formula & case & functional & remark & s-orbital spin population in the atom's PAW sphere [electrons] & on-site p spin magnetisation within the PAW radius [electrons] & d-orbital spin population in the atom's PAW sphere [electrons] \\
\hline
glassy InGaZnO$_{4}$ & In atom (neighbours O at 2.11, 2.11, 2.18, 2.24, 2.25 and 2.32 Å; nearest metal Zn at 2.93 Å; 4.83 Å from the defect) at an O vacancy (charge +1; the missing O was bonded to 1 Ga and 2 Zn; nearest metals Ga at 1.7 Å, Zn at 2.1 Å, Zn at 2.4 Å, Ga at 3.2 Å and Ga at 3.4 Å) & DFT (r2SCAN) & a learned potential made the glass; it may ionize in a larger cell; this form is never the stable one in HSE06 & 0.009 & 0.004 & 0.001 \\